Simulation summary

| compound | space group | method | c44 [GPa] | νH | longitudinal sound speed in the polycrystalline material [km/s] | transverse sound velocity vt of the polycrystalline aggregate [km/s] | ΘD (elastic) [K] |
|---|---|---|---|---|---|---|---|
| tetragonal Pt₅Zn | P4/mmm | PET-OMat-S (machine-learned potential) | 74.10 | 0.382 | 3.940 | 1.724 | 233.6 |
| tetragonal NiCuGa₂ | I4̄m2 | PET-OMat-S (machine-learned potential) | 44.38 | 0.366 | 4.524 | 2.078 | 296.0 |